First-principles data

* K2BiSbS2Te2 in Pm, superlattice, 1/1 stacking: DFT (PBEsol) mean interatomic distance between bismuth and its 6 nearest neighbouring atoms 2.982 Å, mean interatomic distance between antimony and its 6 nearest neighbouring atoms 2.931 Å